Computed values

[r2SCAN] FePd6Cu2 [C2/m]: cell volume per atom = 14.0 Å^3/atom
[HSE06] La3PSe2 [C2/c]: calculated band-gap energy = 0.00 eV
[r2SCAN+rVV10] HfS2Se4Ta2 [Pm]: average Bader volume of Hf = 12.4 Å^3, average Bader volume of Ta = 14.0 Å^3, average Bader volume of Se = 27.1 Å^3, average Bader volume of S = 26.2 Å^3
[r2SCAN+rVV10] BrRb3S [Pnma]: electron DOS effective mass = 0.38 m_e, N_C (300 K) = 5.9e+18 cm⁻³, energy separation to the next conduction band = 0.39 eV, hole effective mass m_h* = 8.4 m_e, m*_DOS,h = 9.7 m_e, N_v at 300 K = 7.6e+20 cm⁻³
[r2SCAN] Al4CaGa2Pd [P4/mmm]: average interband contribution to Im(ε) in the 800–2500 nm range = 23
[r2SCAN] AuNb2Ru [I4/mmm], 99Ru Mössbauer spectrum: Ru Mössbauer shift δ (w.r.t. Ru metal) = -0.13 mm/s, nuclear quadrupole coupling constant of ruthenium = -0.12 mm/s, principal EFG component V_zz at the Ru site = -1.59 ×10²¹ V/m², quadrupole asymmetry parameter for ruthenium = 0.00
[HSE06] Ge2HfIr2Li2Ti [P-4m2]: calculated E_g^dir = 2.28 eV, calculated band gap including spin-orbit coupling = 1.82 eV, calculated lowest direct energy gap with spin–orbit effects = 2.28 eV
[r2SCAN] CuF6KRa [P312]: ΔH_f = -2.78 eV atom⁻¹